Calculated properties

Crystal	Symmetry	Method	SOC-induced valence-band spin splitting [meV]	k-linear spin-splitting coefficient of the valence band [eV Å]	Spin-orbit-induced spin splitting in the conduction band [meV]	CB spin-splitting coefficient α [eV Å]
Ag2Ga2GeO6	C2/m, No. 12	r2SCAN+SOC	0.00	0.00	0.00	0.00